B6P5As (Cm), [001], [010] shear strain component = +2.25% | PBEsol | hole effective mass (harmonic mean over directions): 0.273 mₑ | strain energy: 3.046 meV per atom | shear stress: 3.639 GPa
SrHfTeO6 (P312), on the lattice of SrPtTeO6 | HSE06 | calculated Eg^dir: 5.243 eV
magnesium mercury zinc selenide MgHg2Zn2Se5 (R3m) | r2SCAN | calculated Eg^dir: 0.402 eV
Ag4Au4Al intermetallic (Cm), ε_biax = +2% in the (001) plane | r²SCAN+D3(BJ)-ATM | average DOS within approximately ±0.2 eV of the Fermi level: 0.279 states/eV per atom | strain energy: 3.559 meV per atom | avg. in-plane stress (+ = tension): 1.528 GPa
wurtzite GaAs (P63mc), -3% biaxial strain in the (11-20) plane | bond-order (force field) | strain energy: 18.99 meV per atom | avg. in-plane stress (+ = tension): -4.529 GPa
GaGeSb (P-3m1) | PET-MAD-S 1.6 (machine-learned potential) (remark: without LO-TO splitting) | top zone-centre optical mode: 261 cm-1
B1 BeO | MACE-MPA-0 (machine-learned potential) | GH: 133.1 GPa | E_VRH: 330.8 GPa | stiffness matrix element C11: 263.5 GPa | stiffness matrix element C12: 189.5 GPa | stiffness matrix element C44: 289.6 GPa | Hill-averaged Poisson ratio: 0.243; vs experiment: BeO (P63mc): shear modulus 159 GPa (298 K, polycrystal average from single-crystal values), Young's modulus 400 GPa (ceramic, hot-pressed); BeO (hexagonal, P63mc): Poisson's ratio 0.26 (ceramic, 99.5% pure)
Ni2In-type BaF2 | WC | hole effective mass (harmonic mean over directions): 2.278 mₑ | 50th-percentile optical transition energy: 12.31 eV
HfIr2Cu (P4/mmm) | r2SCAN | average DOS within approximately ±0.2 eV of the Fermi level: 0.818 states/eV per atom | average vF: 3.118 10⁵ m/s | GH: 110.6 GPa | E_VRH: 288.8 GPa | stiffness matrix element C11: 361.4 GPa | stiffness matrix element C12: 175.4 GPa
niobium sulfide NbS (P-6m2) | r²SCAN+D3(BJ) | calculated energy gap: 0.00 eV
ScMn3Pd12 intermetallic (P4/mmm) | rMS-RPBEl | average DOS within approximately ±0.4 eV of the Fermi level: 0.781 states/eV per atom | near-EF spin polarization: -4.19 % | maximum site-projected spin moment: 4.043 μ_B
tin sulfide SnS2, freestanding sheet, isotropic in-plane strain of +2% | r2SCAN | IP: 7.26 eV